First-principles data

crystal	space group	functional	remark	result
BaCuO₂	Cmcm, #63	r²SCAN+U	without scattering by spins	lattice thermal conductivity along a at 300 K by the Boltzmann equation in r2SCAN+U 4.12 W/(m K); lattice thermal conductivity along b at 300 K by the Boltzmann equation in r2SCAN+U 4.81 W/(m K); lattice thermal conductivity along c at 300 K by the Boltzmann equation in r2SCAN+U 7.93 W/(m K); lattice thermal conductivity in its best direction at 300 K by the Boltzmann equation in r2SCAN+U 7.93 W/(m K); mean lattice thermal conductivity with one isotope of each element at 300 K by the Boltzmann equation in r2SCAN+U 5.64 W/(m K)
α-FeSO4	Cmcm	r²SCAN+U	without scattering by spins	lattice thermal conductivity along a at 300 K by the Boltzmann equation in r2SCAN+U 6.83 W/(m K); lattice thermal conductivity along b at 300 K by the Boltzmann equation in r2SCAN+U 4.98 W/(m K); lattice thermal conductivity along c at 300 K by the Boltzmann equation in r2SCAN+U 4.97 W/(m K); lattice thermal conductivity in its best direction at 300 K by the Boltzmann equation in r2SCAN+U 6.83 W/(m K); mean lattice thermal conductivity with one isotope of each element at 300 K by the Boltzmann equation in r2SCAN+U 5.62 W/(m K)
Mn2Ge3O8	C2/m	r²SCAN+U	without scattering by spins	lattice thermal conductivity along a at 300 K by the Boltzmann equation in r2SCAN+U 9.51 W/(m K); lattice thermal conductivity along b at 300 K by the Boltzmann equation in r2SCAN+U 10.85 W/(m K); lattice thermal conductivity along c at 300 K by the Boltzmann equation in r2SCAN+U 13.60 W/(m K); lattice thermal conductivity in its best direction at 300 K by the Boltzmann equation in r2SCAN+U 13.69 W/(m K); mean lattice thermal conductivity with one isotope of each element at 300 K by the Boltzmann equation in r2SCAN+U 11.08 W/(m K)
Cu₆CrO₈	Fm3̄m, #225	r²SCAN+U	without scattering by spins	lattice thermal conductivity along a at 300 K by the Boltzmann equation in r2SCAN+U 11.91 W/(m K); lattice thermal conductivity along b at 300 K by the Boltzmann equation in r2SCAN+U 11.91 W/(m K); lattice thermal conductivity along c at 300 K by the Boltzmann equation in r2SCAN+U 11.91 W/(m K); lattice thermal conductivity in its best direction at 300 K by the Boltzmann equation in r2SCAN+U 11.91 W/(m K); mean lattice thermal conductivity with one isotope of each element at 300 K by the Boltzmann equation in r2SCAN+U 12.35 W/(m K)
HfWO₄	I4₁/amd, #141	r²SCAN+U	without scattering by spins	lattice thermal conductivity along a at 300 K by the Boltzmann equation in r2SCAN+U 15.22 W/(m K); lattice thermal conductivity along b at 300 K by the Boltzmann equation in r2SCAN+U 15.22 W/(m K); lattice thermal conductivity along c at 300 K by the Boltzmann equation in r2SCAN+U 14.63 W/(m K); lattice thermal conductivity in its best direction at 300 K by the Boltzmann equation in r2SCAN+U 15.22 W/(m K); mean lattice thermal conductivity with one isotope of each element at 300 K by the Boltzmann equation in r2SCAN+U 15.08 W/(m K)
Sc3MoO6	R-3	r²SCAN+U	without scattering by spins	lattice thermal conductivity along a at 300 K by the Boltzmann equation in r2SCAN+U 12.31 W/(m K); lattice thermal conductivity along b at 300 K by the Boltzmann equation in r2SCAN+U 12.31 W/(m K); lattice thermal conductivity along c at 300 K by the Boltzmann equation in r2SCAN+U 12.92 W/(m K); lattice thermal conductivity in its best direction at 300 K by the Boltzmann equation in r2SCAN+U 12.92 W/(m K); mean lattice thermal conductivity with one isotope of each element at 300 K by the Boltzmann equation in r2SCAN+U 12.67 W/(m K)
Ni15Ti4O24	P-3m1	r²SCAN+U	without scattering by spins	lattice thermal conductivity along a at 300 K by the Boltzmann equation in r2SCAN+U 15.81 W/(m K); lattice thermal conductivity along b at 300 K by the Boltzmann equation in r2SCAN+U 15.81 W/(m K); lattice thermal conductivity along c at 300 K by the Boltzmann equation in r2SCAN+U 14.69 W/(m K); lattice thermal conductivity in its best direction at 300 K by the Boltzmann equation in r2SCAN+U 15.81 W/(m K); mean lattice thermal conductivity with one isotope of each element at 300 K by the Boltzmann equation in r2SCAN+U 15.81 W/(m K)
GaCrO₃	C2/c, #15	r²SCAN+U	without scattering by spins	lattice thermal conductivity along a at 300 K by the Boltzmann equation in r2SCAN+U 17.01 W/(m K); lattice thermal conductivity along b at 300 K by the Boltzmann equation in r2SCAN+U 15.01 W/(m K); lattice thermal conductivity along c at 300 K by the Boltzmann equation in r2SCAN+U 18.31 W/(m K); lattice thermal conductivity in its best direction at 300 K by the Boltzmann equation in r2SCAN+U 18.68 W/(m K); mean lattice thermal conductivity with one isotope of each element at 300 K by the Boltzmann equation in r2SCAN+U 16.53 W/(m K)
Hg₂W₃O₈	P6₃mc, #186	r²SCAN+U	-	lattice thermal conductivity along a at 300 K by the Boltzmann equation in r2SCAN+U 2.28 W/(m K); lattice thermal conductivity along b at 300 K by the Boltzmann equation in r2SCAN+U 2.28 W/(m K); lattice thermal conductivity along c at 300 K by the Boltzmann equation in r2SCAN+U 1.77 W/(m K); lattice thermal conductivity in its best direction at 300 K by the Boltzmann equation in r2SCAN+U 2.28 W/(m K); free path beyond which half of the heat is carried at 300 K by the Boltzmann equation in r2SCAN+U 18.2 nm; mean lattice thermal conductivity with one isotope of each element at 300 K by the Boltzmann equation in r2SCAN+U 2.12 W/(m K)
inverse trirutile Cr₂WO₆	-	r²SCAN+U	without scattering by spins	lattice thermal conductivity along a at 300 K by the Boltzmann equation in r2SCAN+U 25.92 W/(m K); lattice thermal conductivity along b at 300 K by the Boltzmann equation in r2SCAN+U 25.92 W/(m K); lattice thermal conductivity along c at 300 K by the Boltzmann equation in r2SCAN+U 28.15 W/(m K); lattice thermal conductivity in its best direction at 300 K by the Boltzmann equation in r2SCAN+U 28.15 W/(m K); mean lattice thermal conductivity with one isotope of each element at 300 K by the Boltzmann equation in r2SCAN+U 27.03 W/(m K)
Ba₃FeTa₂O₉	P3̄m1, #164	r²SCAN+U	without scattering by spins	lattice thermal conductivity along a at 300 K by the Boltzmann equation in r2SCAN+U 5.35 W/(m K); lattice thermal conductivity along b at 300 K by the Boltzmann equation in r2SCAN+U 4.92 W/(m K); mean lattice thermal conductivity with one isotope of each element at 300 K by the Boltzmann equation in r2SCAN+U 4.77 W/(m K)
Li₅Cu₆(P₂O₇)₄	P1̄, #2	r²SCAN+U	without scattering by electrons or spins; metallic, and in good metals electrons carry most of the heat; the lattice part leaves out scattering by electrons, so may be too high	lattice thermal conductivity along a at 300 K by the Boltzmann equation in r2SCAN+U 1.69 W/(m K); lattice thermal conductivity along b at 300 K by the Boltzmann equation in r2SCAN+U 1.68 W/(m K); lattice thermal conductivity along c at 300 K by the Boltzmann equation in r2SCAN+U 1.16 W/(m K); lattice thermal conductivity in its best direction at 300 K by the Boltzmann equation in r2SCAN+U 1.73 W/(m K); mean lattice thermal conductivity with one isotope of each element at 300 K by the Boltzmann equation in r2SCAN+U 1.49 W/(m K)
MnFeGaO4	Imma	r²SCAN+U	without scattering by spins	lattice thermal conductivity along a at 300 K by the Boltzmann equation in r2SCAN+U 15.41 W/(m K); lattice thermal conductivity along b at 300 K by the Boltzmann equation in r2SCAN+U 15.41 W/(m K); lattice thermal conductivity along c at 300 K by the Boltzmann equation in r2SCAN+U 16.11 W/(m K); lattice thermal conductivity in its best direction at 300 K by the Boltzmann equation in r2SCAN+U 16.11 W/(m K); mean lattice thermal conductivity with one isotope of each element at 300 K by the Boltzmann equation in r2SCAN+U 15.69 W/(m K)
GaSbO₄	Cmmm, #65	r²SCAN+U	-	lattice thermal conductivity along a at 300 K by the Boltzmann equation in r2SCAN+U 36.69 W/(m K); lattice thermal conductivity along b at 300 K by the Boltzmann equation in r2SCAN+U 18.95 W/(m K); lattice thermal conductivity along c at 300 K by the Boltzmann equation in r2SCAN+U 44.31 W/(m K); lattice thermal conductivity in its best direction at 300 K by the Boltzmann equation in r2SCAN+U 44.31 W/(m K); free path beyond which half of the heat is carried at 300 K by the Boltzmann equation in r2SCAN+U 62.5 nm; mean lattice thermal conductivity with one isotope of each element at 300 K by the Boltzmann equation in r2SCAN+U 33.74 W/(m K)
Fe7O4(PO4)4	P-1	r²SCAN+U	without scattering by spins	lattice thermal conductivity along a at 300 K by the Boltzmann equation in r2SCAN+U 2.41 W/(m K); lattice thermal conductivity along b at 300 K by the Boltzmann equation in r2SCAN+U 2.42 W/(m K); lattice thermal conductivity along c at 300 K by the Boltzmann equation in r2SCAN+U 3.61 W/(m K); lattice thermal conductivity in its best direction at 300 K by the Boltzmann equation in r2SCAN+U 3.76 W/(m K); mean lattice thermal conductivity with one isotope of each element at 300 K by the Boltzmann equation in r2SCAN+U 2.97 W/(m K)
HfV₂O₆	C2/m, #12	r²SCAN+U	without scattering by spins	lattice thermal conductivity along a at 300 K by the Boltzmann equation in r2SCAN+U 5.32 W/(m K); lattice thermal conductivity along b at 300 K by the Boltzmann equation in r2SCAN+U 8.85 W/(m K); lattice thermal conductivity along c at 300 K by the Boltzmann equation in r2SCAN+U 7.16 W/(m K); lattice thermal conductivity in its best direction at 300 K by the Boltzmann equation in r2SCAN+U 8.85 W/(m K); mean lattice thermal conductivity with one isotope of each element at 300 K by the Boltzmann equation in r2SCAN+U 7.03 W/(m K)
Mn₂VO₅	C2/c, #15	r²SCAN+U	without scattering by spins	lattice thermal conductivity along a at 300 K by the Boltzmann equation in r2SCAN+U 4.85 W/(m K); lattice thermal conductivity along b at 300 K by the Boltzmann equation in r2SCAN+U 3.36 W/(m K); lattice thermal conductivity along c at 300 K by the Boltzmann equation in r2SCAN+U 3.41 W/(m K); lattice thermal conductivity in its best direction at 300 K by the Boltzmann equation in r2SCAN+U 4.88 W/(m K); mean lattice thermal conductivity with one isotope of each element at 300 K by the Boltzmann equation in r2SCAN+U 3.62 W/(m K)
AuVO₄	P1̄, #2	r²SCAN+U	-	lattice thermal conductivity along a at 300 K by the Boltzmann equation in r2SCAN+U 8.14 W/(m K); lattice thermal conductivity along b at 300 K by the Boltzmann equation in r2SCAN+U 9.76 W/(m K); lattice thermal conductivity along c at 300 K by the Boltzmann equation in r2SCAN+U 8.65 W/(m K); lattice thermal conductivity in its best direction at 300 K by the Boltzmann equation in r2SCAN+U 13.10 W/(m K); free path beyond which half of the heat is carried at 300 K by the Boltzmann equation in r2SCAN+U 64.7 nm; mean lattice thermal conductivity with one isotope of each element at 300 K by the Boltzmann equation in r2SCAN+U 9.71 W/(m K)
ScV₂O₆	Cm, #8	r²SCAN+U	without scattering by spins	lattice thermal conductivity along a at 300 K by the Boltzmann equation in r2SCAN+U 2.29 W/(m K); lattice thermal conductivity along b at 300 K by the Boltzmann equation in r2SCAN+U 3.58 W/(m K); lattice thermal conductivity along c at 300 K by the Boltzmann equation in r2SCAN+U 3.02 W/(m K); lattice thermal conductivity in its best direction at 300 K by the Boltzmann equation in r2SCAN+U 3.58 W/(m K); mean lattice thermal conductivity with one isotope of each element at 300 K by the Boltzmann equation in r2SCAN+U 2.86 W/(m K)
Mg30ZnSnO32	P4/mmm	r²SCAN+U	-	lattice thermal conductivity along a at 300 K by the Boltzmann equation in r2SCAN+U 9.53 W/(m K); lattice thermal conductivity along b at 300 K by the Boltzmann equation in r2SCAN+U 9.53 W/(m K); lattice thermal conductivity along c at 300 K by the Boltzmann equation in r2SCAN+U 10.81 W/(m K); lattice thermal conductivity in its best direction at 300 K by the Boltzmann equation in r2SCAN+U 10.81 W/(m K); free path beyond which half of the heat is carried at 300 K by the Boltzmann equation in r2SCAN+U 66.8 nm; mean lattice thermal conductivity with one isotope of each element at 300 K by the Boltzmann equation in r2SCAN+U 10.17 W/(m K)
CaVO₂	R3̄m, #166	r²SCAN+U	without scattering by spins	lattice thermal conductivity along a at 300 K by the Boltzmann equation in r2SCAN+U 33.08 W/(m K); lattice thermal conductivity along b at 300 K by the Boltzmann equation in r2SCAN+U 33.08 W/(m K); lattice thermal conductivity along c at 300 K by the Boltzmann equation in r2SCAN+U 26.99 W/(m K); lattice thermal conductivity in its best direction at 300 K by the Boltzmann equation in r2SCAN+U 33.08 W/(m K); mean lattice thermal conductivity with one isotope of each element at 300 K by the Boltzmann equation in r2SCAN+U 31.82 W/(m K)
Mn2FeTaO6	R3	r²SCAN+U	without scattering by spins	lattice thermal conductivity along a at 300 K by the Boltzmann equation in r2SCAN+U 5.58 W/(m K); lattice thermal conductivity along b at 300 K by the Boltzmann equation in r2SCAN+U 5.58 W/(m K); lattice thermal conductivity along c at 300 K by the Boltzmann equation in r2SCAN+U 5.50 W/(m K); lattice thermal conductivity in its best direction at 300 K by the Boltzmann equation in r2SCAN+U 5.58 W/(m K); mean lattice thermal conductivity with one isotope of each element at 300 K by the Boltzmann equation in r2SCAN+U 5.55 W/(m K)
Ba₂Cu(AsO₄)₂	C2/m, #12	r²SCAN+U	without scattering by spins	lattice thermal conductivity along a at 300 K by the Boltzmann equation in r2SCAN+U 2.19 W/(m K); lattice thermal conductivity along b at 300 K by the Boltzmann equation in r2SCAN+U 2.54 W/(m K); lattice thermal conductivity along c at 300 K by the Boltzmann equation in r2SCAN+U 2.01 W/(m K); lattice thermal conductivity in its best direction at 300 K by the Boltzmann equation in r2SCAN+U 2.54 W/(m K); mean lattice thermal conductivity with one isotope of each element at 300 K by the Boltzmann equation in r2SCAN+U 2.27 W/(m K)